## InGa2Sb3 (Cm)
r2SCAN results
cell volume per atom: 30.9 Å³/atom

## Cd2Zn3O5 (R3m), Al substituting for Zn (site 1 of 3), 1 in 9
PET-OMat-S (machine-learned potential) results
substitutional energy: -3.11 eV